Computed values

formula, space group, case, theory, volume [Å³/atom]
cubic AuLiTlY, "F-43m, #216", -, MS-B86bl, 20.2
monoclinic AgMgO6Se2, "C2/m, #12", +2.4% uniaxial strain along [100], r²SCAN, 14.9